DFT results

gaseous Ge(SiH3)3, name: tris(silyl)germanium | r2SCAN-D4//ωB97X-D3(BJ) (remark: not checked against measurements) | vertical ionization energy: 7.76 eV | adiabatic ionization energy: 7.22 eV | vertical electron affinity: 1.59 eV | adiabatic electron affinity: 2.49 eV | anion vertical detachment energy: 3.36 eV
gaseous MoF2(OH), name: difluoro(hydroxo)molybdenum | PBE0-D3(BJ)//ωB97X-D3(BJ) (remark: not checked against measurements) | vertical ionization energy: 9.34 eV | adiabatic ionization energy: 8.68 eV | vertical electron affinity: 0.72 eV
gaseous Rh(OAc)2, name: bis(acetato)rhodium | ωB97M-V//ωB97X-D3(BJ) (remark: not checked against measurements) | vertical ionization energy: 8.98 eV | vertical electron affinity: 1.51 eV | adiabatic electron affinity: 1.69 eV | anion vertical detachment energy: 1.83 eV
gaseous GeHMe2Cl, name: chlorodimethylgermane | B2GP-PLYP-D3(BJ)//ωB97X-D3(BJ) (remark: not checked against measurements) | vertical ionization energy: 10.48 eV | adiabatic ionization energy: 9.81 eV
gaseous SiF2ClBr, name: bromochlorodifluorosilane | r2SCAN-D4//ωB97X-D3(BJ) (remark: this method's mean absolute error is over its lab check's limit) | vertical ionization energy: 11.38 eV
gaseous IrBr, name: iridium monobromide | CCSD(T)//ωB97X-D3(BJ) (remark: not checked against measurements) | vertical ionization energy: 8.75 eV | adiabatic ionization energy: 8.81 eV
gaseous AuMe2, name: dimethylgold | B2GP-PLYP-D3(BJ)//ωB97X-D3(BJ) (remark: not checked against measurements) | vertical ionization energy: 8.25 eV | adiabatic ionization energy: 7.32 eV | vertical electron affinity: 1.68 eV | adiabatic electron affinity: 2.65 eV | anion vertical detachment energy: 3.25 eV
gaseous CuH(acac), name: (acetylacetonato)hydridocopper | ωB97M-V//ωB97X-D3(BJ) (remark: not checked against measurements) | vertical ionization energy: 8.80 eV | adiabatic ionization energy (the cation is rearranged): 6.30 eV
gaseous GeCl2(NH2)2, name: diaminodichlorogermane | r2SCAN-D4//ωB97X-D3(BJ) (remark: not checked against measurements) | vertical ionization energy: 9.82 eV | adiabatic ionization energy: 9.10 eV | adiabatic electron affinity: 1.09 eV | anion vertical detachment energy: 2.69 eV
gaseous NC4H8, name: the neutral radical of the pyrrolidino ligand | r2SCAN-D4//ωB97X-D3(BJ) (remark: not checked against measurements) | vertical ionization energy: 8.96 eV | adiabatic ionization energy (the cation is rearranged): 5.40 eV | vertical electron affinity: -0.04 eV | anion vertical detachment energy: 0.70 eV
gaseous SiH3(NEtMe), name: (ethylmethylamino)silane | r2SCAN-D4//ωB97X-D3(BJ) (remark: not checked against measurements) | vertical ionization energy: 8.11 eV | adiabatic ionization energy: 7.71 eV
gaseous Ga(NH2)2, name: diamidogallium | CCSD(T)//ωB97X-D3(BJ) (remark: not checked against measurements) | vertical ionization energy: 7.84 eV | adiabatic ionization energy: 6.64 eV | vertical electron affinity: 1.08 eV | adiabatic electron affinity: 1.50 eV | anion vertical detachment energy: 1.86 eV
gaseous Cu(nacnac)(CO), name: carbonyl(N,N'-dimethyl-2,4-pentanediiminato)copper | B2GP-PLYP-D3(BJ)//ωB97X-D3(BJ) (remark: not checked against measurements; spin-contaminated) | vertical ionization energy: 7.00 eV | adiabatic ionization energy: 6.90 eV
gaseous ZnMe(OtBu), name: (tert-butoxo)(methyl)zinc | r2SCAN-D4//ωB97X-D3(BJ) (remark: not checked against measurements) | vertical ionization energy: 8.85 eV | adiabatic ionization energy: 8.49 eV
gaseous TiOF, name: fluorooxotitanium | B2GP-PLYP-D3(BJ)//ωB97X-D3(BJ) (remark: not checked against measurements) | vertical ionization energy: 8.12 eV | adiabatic ionization energy: 7.60 eV | vertical electron affinity: 1.24 eV
gaseous Sb(CF3)Cl2, name: dichloro(trifluoromethyl)antimony | r2SCAN-D4//ωB97X-D3(BJ) (remark: not checked against measurements) | vertical ionization energy: 10.03 eV | adiabatic ionization energy: 9.57 eV | vertical electron affinity: 0.64 eV | adiabatic electron affinity: 2.06 eV | anion vertical detachment energy: 3.58 eV